Calculated properties

| Compound | Space group | Case | Functional | Density of states within about 0.4 eV of the Fermi level [states/eV per atom] |
|---|---|---|---|---|
| La5Si2Te | Fmmm | neutral Si-on-Te antisite, 32-atom cell | HSE | 0.862 |